the reaction CH2C(O)CHC(C)O* + O* → CHC(O)CHC(C)O* + OH* on Mo(111) by rev-vdW-DF2 → C-H distance in the transition state (breaking bond) 1.45 Å, H-O distance in the transition state (forming bond) 1.22 Å, magnitude of the transition state's imaginary frequency (rigid slab) 1364 cm-1, net Bader charge on the adsorbate in the transition state -3.49 e, zero-point correction to the forward barrier -0.15 eV